Calculated properties

| formula | symmetry | theory | result |
|---|---|---|---|
| Ca₃Ti₃Cu₄ | No. 38 | r2SCAN meta-GGA | mean atomic volume 22.0 Å³ per atom |
| Ti₄RuGe | No. 164 | r2SCAN meta-GGA | mean atomic volume 15.5 Å³ per atom |
| InAl4As5 | I-4 | r²SCAN+rVV10 | ΔHf -0.56 eV/atom |
| PrZrCl₇ | No. 131 | r²SCAN+rVV10 | ΔHf -2.29 eV/atom |